Simulation summary

WAg (space group Cmme)
functional: r2SCAN+SOC
volume: 17 Å³ per atom

Pd6AgBi (space group P4/mmm)
functional: DFT-r2SCAN
density of electronic states g(E) within roughly 0.4 eV on either side of the Fermi level: 0.717 states/eV per atom